Calculated properties

The reaction Hf(NMe2)3* → Hf(NMe2)2* + NMe2* (further dissociation; following Hf(NMe2)4 → Hf(NMe2)3* + NMe2*; the grafted Hf is bonded to two O of the surface) on bare amorphous InGaZnO4 (1.16 nm² cell) was studied in r2SCAN+rVV10 (remark: one patch of a glass that a learned potential made; other bonds change too), where its length of the newly formed N-Ga bond in the product equals 2.08 Å.

Within r2SCAN+rVV10, the reaction NH3(g) → NH2* + H* (dissociative adsorption; NH2 goes to the Ga atom and H to the N atom) at two bonded surface atoms (bare Ga and bare N) on clean GaN(10-10), with one In atom in the nearest like top site that isn't bonded to the site (1.32 nm² cell) is found to have a length of the newly formed N-Ga bond in the product of 1.99 Å and a length of the newly formed H-N bond in the product of 1.02 Å.

The reaction NH3(g) → NH2* + H* (dissociative adsorption; NH2 goes to the Ga atom and H to the N atom) at two bonded surface atoms (bare Ga and bare N) on bare GaN(11-20) surface (1.14 nm² cell) was studied in r2SCAN+rVV10, where its length of the newly formed N-Ga bond in the product equals 1.85 Å and its length of the newly formed H-N bond in the product equals 1.02 Å.